First-principles data

Crystal, Space group, System, Method, Remark, Result
monoclinic InGaZnO₄, P2/m, "pair made of tungsten replacing indium and a native oxygen interstitial, Ga and Zn ordered in rows, charge +1, on the In site with 6 O at 2.17 to 2.23 Å, atom: O with 1 W at 1.99 Å, 2 In at 2.08 Å and 4 O at 2.29 to 2.39 Å, part of the defect", HSE06 ΔSCF on r2SCAN geometries, such values missed their lab check, ΔEB(O 1s) relative to the perfect-crystal O site average 0.00 eV
bare RuAl(110) surface, -, "O atom (bonded to H and C) of intact adsorbed hexafluoroacetylacetone (enol), θ = 1.00 nm⁻²", PBEsol ΔSCF on r2SCAN+rVV10 geometries, not checked against measurements, "core-level O 1s binding-energy shift (relative to O bonded to H and C in gaseous Hhfac, after adding the adsorbate-free surface's work function) -2.83 eV"
a-Al₂O₃/a-InGaZnO₄ stack, -, O atom (bonded to 1 Al at 1.82 Å and 2 Ga at 1.84 to 1.89 Å; 0.3 Å into the amorphous InGaZnO4 from the interface) in a stack, PBEsol ΔSCF on HSE06 geometries, atoms' shifts narrowly missed their lab check; one small model of the interface, "O 1s core-electron binding energy shift (ΔCEBE), with the a-InGaZnO₄ interior average set to zero 0.04 eV; initial-state ΔBE(O 1s) vs. mean line in the a-InGaZnO₄ interior -0.85 eV; final-state screening component of the O 1s XPS shift from the mean line in the bulk-like region of the amorphous InGaZnO₄ 0.89 eV"
amorphous Ga2O3, -, "O atom (neighbours Ga at 1.83 Å (which has 4 O), Ga at 1.85 Å (4 O), Ga at 2.12 Å (5 O); 3.38 Å from the defect) at an O vacancy holding one H (charge -1; as H on metal; the missing O was bonded to 3 Ga; nearest metals Ga at 1.8 Å, Ga at 1.9 Å, Ga at 2.4 Å, Ga at 3.3 Å and Ga at 3.6 Å)", HSE06 ΔSCF on r2SCAN geometries, "not checked against measurements; a learned potential made the glass; metals trap two of the electrons, and in HSE06 such forms are almost never as stable as charge +1; without the cell's charged background, about 0.2 eV higher per unit of positive charge", O 1s core-level binding energy shift relative to the O average in the defect-free film 0.28 eV
non-crystalline In₂O₃, -, "O atom (neighbours In at 2.06 Å (which has 6 O), In at 2.11 Å (6 O), In at 2.17 Å (5 O)), quenched, defect-free, sample ID 3", LAK ΔSCF on r2SCAN geometries, not checked against measurements; a learned potential made the glass, O 1s core-level binding energy shift relative to the O average in the defect-free film -0.48 eV
amorphous indium-zinc oxide (1:3 In:Zn), -, hydroxyl's O at an O vacancy holding two H (charge +2), LAK ΔSCF on r2SCAN geometries, "a learned potential made the glass; without the cell's charged background, about 0.2 eV higher per unit of positive charge", "O 1s core-level shift (CLS) averaged over 4 sites and referenced to the mean O binding energy in the defect-free film 1.63 eV; O 1s chemical shift with respect to the average O 1s binding energy in the defect-free film, lowest of 4 sites 1.45 eV; Eb(O 1s, highest of 4 sites) − Eb(O 1s, defect-free film mean) 1.73 eV"
a-ZrO₂/a-Al₂O₃ stack, -, O atom (bonded to 3 Al at 1.75 to 1.93 Å; 1.2 Å from the defect's centre; 3.2 Å into the amorphous Al2O3 from the interface) at an O vacancy (charge +2; 3.1 Å into the amorphous Al2O3 from the interface) in a stack, r2SCAN ΔSCF on HSE06 geometries, atoms' shifts narrowly missed their lab check; one small model of the interface; includes a wider rearrangement of the stack; atoms move off their sites; the defect has rebonded away from its first site; includes this model's interface dipole, O 1s XPS peak shift toward higher binding energy from the average position inside the amorphous ZrO₂ before the defect is introduced 1.87 eV
monoclinic HfO2(010) between TiN(001) electrodes with 3.7 more O per nm², -, O atom (bonded to 2 Ti at 1.80 to 2.65 Å and 1 Hf at 1.96 Å; bonded to the added Ti; 1.8 Å into the monoclinic HfO2(010) from the electrode's outer plane) at Ti on Hf's site (3.2 Å into the monoclinic HfO2(010) from the electrode's outer plane) in a stack, PBEsol ΔSCF on r2SCAN geometries, atoms' shifts narrowly missed their lab check; one small model of the interface; the shift's zero is unsure by a few tenths of an eV, "O 1s CLS vs. the average BE 3–5.5 Å from the metal in defect-free m-HfO₂(010) -1.02 eV; initial-state part of the O 1s XPS chemical shift, measured from the mean line position 3–5.5 Å away from the metal in (010)-oriented monoclinic HfO₂ with the defect absent -0.36 eV; O 1s ΔBE, final-state part (ref. mean line 3–5.5 Å from the metal in defect-free m-HfO₂(010)) -0.66 eV"
amorphous In-Ga-Zn oxide (In:Ga:Zn = 2:2:1), -, "O atom (neighbours Zn at 1.99 Å (which has 4 O), In at 2.12 Å (5 O), In at 2.21 Å (5 O), In at 2.25 Å (6 O)), defect-free, quenched sample 5", r2SCAN ΔSCF, not checked against measurements; a learned potential made the glass, O 1s core-level binding energy shift relative to the O average in the defect-free film 0.01 eV
amorphous oxide with a metal composition of In:Ga:Zn = 5:1:6, -, "O atom (of a hydroxyl; neighbours Zn at 2.10 Å (which has 4 O), In at 2.28 Å (5 O), In at 2.36 Å (6 O); H at 0.998 Å; 1.0 Å from the defect) at interstitial H (charge +1; as a hydroxyl; nearest metals Zn at 2.5 Å, In at 2.6 Å, In at 2.7 Å, In at 3.1 Å and Ga at 3.2 Å)", HSE06 ΔSCF on r2SCAN geometries, "a learned potential made the glass; without the cell's charged background, about 0.2 eV higher per unit of positive charge", O 1s core-level binding energy shift relative to the O average in the defect-free film 1.20 eV
"silanol-terminated SiO₂ (α-cristobalite, (101) face) with 4.9 single ≡Si–OH sites per nm²", -, "O atom (in ClH2HfO2; bonded to H and Hf; one of 2 alike) of the adsorbed product of the step O-HfCl2(OH)* + H2O → O-HfCl(OH)2* + HCl (earlier: HfCl4 binds at O-H and loses Cl as HCl, then H2O replaces the grafted group's Cl with OH, releasing HCl), θ = 0.61 nm⁻²", HSE06 ΔSCF on r2SCAN+rVV10 geometries, not checked against measurements; the product may have lower forms, XPS chemical shift of O 1s vs. O bonded to 2 H in H₂O(g) -1.99 eV
amorphous oxide with a metal composition of In:Ga:Zn = 1:1:2, -, "O atom (of a hydroxyl; neighbours In at 2.08 Å (which has 5 O), In at 2.28 Å (4 O), Zn at 2.29 Å (5 O); H at 0.986 Å; 0.99 Å from the defect) at interstitial H (charge -1; as a hydroxyl; nearest metals Zn at 2.3 Å, In at 2.5 Å, In at 2.8 Å, Zn at 2.8 Å and Ga at 3.1 Å)", LAK ΔSCF on r2SCAN geometries, "a learned potential made the glass; it may ionize in a larger cell; metals trap two of the electrons, and in HSE06 such forms are almost never as stable as charge +1; includes a lasting rearrangement of the glass; without the cell's charged background, about 0.2 eV higher per unit of positive charge", O 1s core-level binding energy shift relative to the O average in the defect-free film 1.20 eV
clean (111) surface of iridium, -, "O atom (bonded to C and Si; one of 2 alike) of intact adsorbed Si(OEt)4, θ = 0.98 nm⁻²", PBEsol ΔSCF on r2SCAN+rVV10 geometries, not checked against measurements, "core-level O 1s binding-energy shift (relative to O bonded to C and Si in gaseous Si(OEt)4, after adding the adsorbate-free surface's work function) 0.17 eV"
overlayer of Al₂O₃ on (001)-oriented GaAs terminated by arsenic atoms, -, O atom (bonded to 2 Al at 1.69 to 1.72 Å with an angle of 122°; 3.7 Å into the amorphous Al2O3 from the interface) in a stack, PBEsol ΔSCF on HSE06 geometries, atoms' shifts narrowly missed their lab check; one small model of the interface, "O 1s core-electron binding energy shift (ΔCEBE), with the a-Al₂O₃ interior average set to zero -1.70 eV; initial-state ΔBE(O 1s) vs. mean line in the a-Al₂O₃ interior -1.58 eV; final-state screening component of the O 1s XPS shift from the mean line in the bulk-like region of the amorphous Al₂O₃ -0.12 eV"
"bare Si(100), with buckled dimers (p(2×2))", -, "O atom (in OS; bonded to S, and to Si of the surface) of reacted SOCl2 (split into OS (on Si) and 2 × Cl (on Si)), coverage 0.85 per nm²", r2SCAN ΔSCF on r2SCAN+rVV10 geometries, not checked against measurements; other products may be lower, ΔBE(O 1s) vs. O bonded to S in SOCl₂(g) -2.79 eV; initial-state contribution to the O 1s core-level shift relative to O bonded to S in gas-phase SOCl₂ -0.39 eV; final-state effect on the O 1s core-electron binding energy shift from O bonded to S in gaseous SOCl₂ -2.40 eV
Al2O3 on cation-terminated In0.5Ga0.5As(001), -, O atom (bonded to 2 Al at 1.78 to 1.90 Å and 1 In at 2.05 Å; 4.7 Å from the defect's centre; 1.4 Å into the amorphous Al2O3 from the interface) at an O vacancy (charge 0; 4.5 Å into the amorphous Al2O3 from the interface) in a stack, PBEsol ΔSCF on HSE06 geometries, atoms' shifts narrowly missed their lab check; one small model of the interface; the alloy is an ordered stand-in, O 1s XPS peak shift toward higher binding energy from the average position inside the amorphous Al₂O₃ before the defect is introduced -0.57 eV; O 1s initial-state shift with respect to the average binding energy in the interior of the amorphous Al₂O₃ without the defect 0.35 eV; screening contribution to the O 1s binding-energy shift with respect to the average inside the a-Al₂O₃ without the defect -0.92 eV
HfO₂/SiO₂/Si(110), -, "O atom (bonded to 2 Si at 1.60 to 1.69 Å with an angle of 140°; 3.3 Å from the defect's centre; 0.7 Å into the amorphous SiO2 from the Si/SiO2 interface at the channel's upper face) at a Si dangling bond (backed by three Si, a centre of the Pb family) (charge -1; 0.4 Å into the Si from the Si/SiO2 interface at the channel's upper face) in a stack", HSE06 ΔSCF, atoms' shifts narrowly missed their lab check; one small model of the interface, O 1s core-level shift relative to the same atom in the defect-free structure -0.48 eV
a-Al₂O₃/a-SiO₂ stack, -, O atom (bonded to 2 Si at 1.61 to 1.62 Å with an angle of 125°; 1.3 Å into the amorphous SiO2 from the interface) in a stack, PBEsol ΔSCF on HSE06 geometries, atoms' shifts narrowly missed their lab check; one small model of the interface; includes this model's interface dipole, "O 1s core-electron binding energy shift (ΔCEBE), with the a-Al₂O₃ interior average set to zero 0.58 eV; initial-state ΔBE(O 1s) vs. mean line in the a-Al₂O₃ interior 0.12 eV; final-state screening component of the O 1s XPS shift from the mean line in the bulk-like region of the amorphous Al₂O₃ 0.46 eV"
film of SiO₂ on (001) Si₀.₅Ge₀.₅ fully strained to Si, -, O atom (bonded to 2 Si at 1.61 to 1.62 Å with an angle of 157°; 4.7 Å into the amorphous SiO2 from the interface) in a stack, r2SCAN ΔSCF on HSE06 geometries, atoms' shifts narrowly missed their lab check; one small model of the interface; the alloy is an ordered stand-in, "O 1s core-electron binding energy shift (ΔCEBE), with the a-SiO₂ interior average set to zero 0.16 eV"
SiO2 on Si0.75Ge0.25(110) strained to Si, -, added O atom (bonded to 2 Si at 1.61 to 1.62 Å with an angle of 136°; 0.3 Å into the Si0.75Ge0.25 from the interface) at interstitial O (charge 0; 0.3 Å into the Si0.75Ge0.25 from the interface) in a stack, PBEsol ΔSCF on HSE06 geometries, atoms' shifts narrowly missed their lab check; one small model of the interface; includes this model's interface dipole, O 1s XPS peak shift toward higher binding energy from the average position inside the amorphous SiO₂ before the defect is introduced -1.15 eV; O 1s initial-state shift with respect to the average binding energy in the interior of the amorphous SiO₂ without the defect 0.08 eV; screening contribution to the O 1s binding-energy shift with respect to the average inside the a-SiO₂ without the defect -1.23 eV
amorphous In-Zn oxide (In:Zn = 1:5), -, "O atom (neighbours Zn at 1.90 Å (which has 4 O), Zn at 2.00 Å (4 O), Zn at 2.00 Å (3 O), In at 2.37 Å (6 O); 3.14 Å from the defect) at interstitial H (charge -1; as H on metal; nearest metals Zn at 1.7 Å, Zn at 1.9 Å, Zn at 2.3 Å, Zn at 2.6 Å and Zn at 3.1 Å)", LAK ΔSCF on r2SCAN geometries, "not checked against measurements; a learned potential made the glass; usually not the lowest form at this charge; without the cell's charged background, about 0.2 eV higher per unit of positive charge", O 1s core-level binding energy shift relative to the O average in the defect-free film 0.13 eV
HfSiO4, I41/amd, "vacancy of Hf, charge -2, atom: O with 1 O at 1.49 Å and 1 Si at 1.70 Å, 1.9 Å from the defect", PBEsol ΔSCF on r2SCAN geometries, "such values missed their lab check; less sure, as charge may have moved towards the hole", O 1s core-level shift relative to the perfect crystal 1.13 eV
amorphous oxide with a metal composition of In:Ga:Zn = 2:1:3, -, "O atom (neighbours Ga at 1.90 Å (which has 5 O), Zn at 2.09 Å (5 O), In at 2.10 Å (5 O), Zn at 2.12 Å (4 O); 3.79 Å from the defect) at interstitial H (charge -1; as H on metal; nearest metals Zn at 1.6 Å, Zn at 1.9 Å, Zn at 2.8 Å, Zn at 3.0 Å and In at 3.1 Å)", r2SCAN ΔSCF, "not checked against measurements; a learned potential made the glass; the structure isn't a minimum in HSE06; usually not the lowest form at this charge; without the cell's charged background, about 0.2 eV higher per unit of positive charge", O 1s core-level binding energy shift relative to the O average in the defect-free film -0.05 eV
model 2 of the SiO₂/Si(001) interface, -, O atom (bonded to 2 Si at 1.64 Å with an angle of 158°; 3.9 Å from the defect's centre; 2.5 Å into the amorphous SiO2 from the interface) at a regular Si-Si bond with added H and OH (charge 0; 0.6 Å into the Si from the interface) in a stack, HSE06 ΔSCF, atoms' shifts narrowly missed their lab check; one small model of the interface, O 1s XPS peak shift toward higher binding energy from the average position inside the amorphous SiO₂ before the defect is introduced 0.21 eV
SiO2 on the polar faces of 4H-SiC, -, O atom (bonded to 1 C at 1.45 Å and 1 Si at 1.62 Å with an angle of 126°; 0.6 Å into the amorphous SiO2 from the interface at the C face (000-1) of 4H-SiC) in a stack, HSE06 ΔSCF, atoms' shifts narrowly missed their lab check; one small model of the interface, "O 1s core-electron binding energy shift (ΔCEBE), with the a-SiO₂ interior average set to zero -0.36 eV"
non-crystalline Al₂O₃ on (112̄0)-oriented ZnO, -, mean line of the regular O atoms inside the amorphous Al2O3 in a stack, HSE06 ΔSCF, one small model of the interface; includes this model's interface dipole, EB − ⟨EB⟩ for O 1s (average taken inside the ZnO) 0.52 eV
o-phase Hf₀.₅Zr₀.₅O₂(100) on an amorphous SiO₂ layer, -, "O atom (bonded to 1 Si at 1.65 Å, 1 Hf at 2.22 Å and 1 Zr at 2.30 Å; 3.8 Å from the defect's centre; at the interface) at an O vacancy (charge +2; 0.4 Å into the orthorhombic Hf0.5Zr0.5O2 from the interface) in a stack", PBEsol ΔSCF on HSE06 geometries, atoms' shifts narrowly missed their lab check; one small model of the interface; the alloy is an ordered stand-in; atoms move off their sites, "core-level O 1s binding-energy shift (relative to the mean line inside the orthorhombic Hf0.5Zr0.5O2 without the defect) 0.70 eV; initial-state part of the O 1s shift (relative to the mean line inside the orthorhombic Hf0.5Zr0.5O2 without the defect) 0.14 eV; core-hole screening contribution to the O 1s BE shift, referenced to the average over interior sites of defect-free o-Hf₀.₅Zr₀.₅O₂ 0.56 eV"
alpha-Al2O3, R-3c, "Si on Al's site next to a vacancy of Al, charge -2, atom: O with 1 Si at 1.76 Å and 2 Al at 1.80 to 1.81 Å, 1.8 Å from the defect", PBEsol ΔSCF on r2SCAN geometries, such values missed their lab check, O 1s core-level shift relative to the perfect crystal -0.88 eV
bare TiN(100) surface, -, "O atom (bonded to 2 O) of intact adsorbed O3, θ = 0.86 nm⁻²", RPBE ΔSCF on r2SCAN+rVV10 geometries, "not checked against measurements; at best metastable, as a reacted form is lower", "core-level O 1s binding-energy shift (relative to O bonded to 2 O in gaseous O3, after adding the adsorbate-free surface's work function) -11.60 eV"
monoclinic ordered Hf₀.₅Zr₀.₅O₂, Pc, "pair made of an oxygen vacancy and hydrogen in an interstitial position, polar orthorhombic phase, Hf and Zr in alternate (001) planes, charge -3, on the O site with 2 Zr at 2.04 to 2.16 Å and 1 Hf at 2.13 Å, atom: O with 2 Hf at 2.05 to 2.14 Å and 2 Zr at 2.05 to 2.85 Å, 4.0 Å from the defect", PBEsol ΔSCF on r2SCAN geometries, such values missed their lab check, O 1s binding energy shift with respect to the corresponding site in the pristine bulk -0.76 eV; ΔEB(O 1s) relative to the perfect-crystal O site average -0.54 eV